Q: What does DFT-PBEsol give for HfTa₂Ge₂ (No. 127)?
A: The DOS within ~0.2 eV of E_F is 0.259 states/eV per atom.

Task: estimate the DFT-r2SCAN result for Sc replacing Hf (Sc_Hf) in Sr₂HfSnO₆ (No. 14) (1 in 4).
Answer: lattice constant a 5.748 Å, b-axis length 5.762 Å, c lattice constant 9.955 Å, average bond length at the dopant site (6 nearest neighbors) 2.090 Å and relative change in volume per atom 0.140 %

Q: What does DFT-PBEsol give for S replacing Br (S_Br) in K₂RuBr₆ (No. 225) (1 in 24)?
A: The DOS within ~0.4 eV of E_F is 0.455 states/eV per atom, the spin polarisation of the electronic states near the Fermi level is -51.90 %, the cell spin magnetic moment is 5 μB and the largest atomic spin magnetic moment is 1.271 μB.

Q: What does DFT-PBEsol give for neutral antisite Au on the Zn sublattice (Au_Zn) (8-fold site) in La₂Au₃Zn₆ (No. 157) (33-atom cell, from the pure elements)?
A: The ΔE_f is -0.46 eV.

Task: estimate the MGGAC result for YCu2O4 (I41/a).
Answer: calculated electronic band gap 0.00 eV

Q: What does DFT-r2SCAN give for RhNiZn₂ (No. 123)?
A: The DOS within ~0.4 eV of E_F is 0.396 states/eV per atom.

Q: What does vdW-DF-cx give for H₄Mn₂P₂SO₉ (No. 1) (middle pair) (remark: not the ground state)?
A: The cell spin magnetic moment is 16 μB and the largest atomic spin magnetic moment is 3.591 μB.

Q: What does optB88-vdW give for Hf₃Zn₂Pb (No. 123)?
A: The DOS within ~0.4 eV of E_F is 0.708 states/eV per atom.

Q: What does rSCAN give for Ag₉Ga₂Sn (No. 123) (remark: doubtful)?
A: The DOS within ~0.4 eV of E_F is 0.326 states/eV per atom.

Task: estimate the DFT-r2SCAN result for a neutral N vacancy (site 1 of 8) in InGaAl2N4 (Pm) (32-atom cell, from the pure elements).
Answer: ΔE_f 4.92 eV

Task: estimate the DFT-r2SCAN result for Li replacing Au (Li_Au) (next to 2 Ni and 6 Sn) in Ni₂Au₃CuSn₆ (No. 162) (1 in 9).
Answer: DOS within ~0.4 eV of E_F 0.378 states/eV per atom

Task: estimate the DFT-r2SCAN result for Li₂NiO₃(010) (No. 12) (4.2 Å film) (remark: doubtful).
Answer: ionization energy 5.67 eV

Q: What does DFT (LDA) give for Ni₃CuAl₂ (No. 123) (remark: doubtful: it includes the strain energy of another functional's geometry)?
A: The formation energy from the elements is -0.49 eV atom⁻¹.

Q: What does DFT-PBEsol give for a neutral Pd-on-Ni antisite (next to 12 Ni) in PdNi7 (Fm-3m) (32-atom cell, Ni-rich)?
A: The ΔE_f is -0.31 eV.

Task: estimate the r2SCAN+rVV10 result for MoPt2Se2S3Te (P1) (remark: doubtful).
Answer: harmonic mean of the directional hole effective masses 0.826 mₑ

Task: estimate the MACE-MPA-0 (machine-learned potential) result for Ga substituting for Mg in Ca2MgO3 (P-3m1) (1 in 4).
Answer: energy of substitution 3.24 eV

Task: estimate the r2SCAN+SOC result for YPtZnAl₂ (No. 107).
Answer: formation energy from the elements -0.84 eV atom⁻¹

Q: What does DFT-PBEsol give for Sb replacing Te (Sb_Te) (site 3 of 5) in low-temperature triclinic iridium ditelluride (1 in 30)?
A: The DOS within ~0.4 eV of E_F is 0.427 states/eV per atom.

Q: What does SOGGA give for K replacing Sr (K_Sr) in Sr₂Ag₃AlSn₄ (No. 21) (1 in 6) (remark: doubtful: it includes the strain energy of another functional's geometry)?
A: The energy of substitution is 1.46 eV.

Q: What does DFT-r2SCAN give for a neutral S vacancy (site 3 of 4) in Cd4SnS4Se (Cm) (30-atom cell, from the pure elements)?
A: The ΔE_f is 3.27 eV.

Task: estimate the PET-MAD-S 1.6 (machine-learned potential) result for Ag replacing In (Ag_In) (11-fold site) in ZrPtIn₅ (No. 123) (1 in 20).
Answer: energy of substitution -0.14 eV

Q: What does DFT (LDA) give for MgLa₃Y₂(101) (No. 123) (10.6 Å film)?
A: The DOS within ~0.2 eV of E_F is 1.503 states/eV per atom.

Task: estimate the DFT-r2SCAN result for Sc replacing Ta (Sc_Ta) in A15 Ta₃Au (8.33% Sc).
Answer: lattice constant a 5.222 Å, average bond length at the dopant site (14 nearest neighbors) 3.055 Å and relative change in volume per atom 0.689 %

Q: What does DFT (LDA) give for a neutral Ni vacancy (site 2 of 3) in Ni5Ga6 (C2/m) (33-atom cell)?
A: The DOS within ~0.4 eV of E_F is 0.424 states/eV per atom.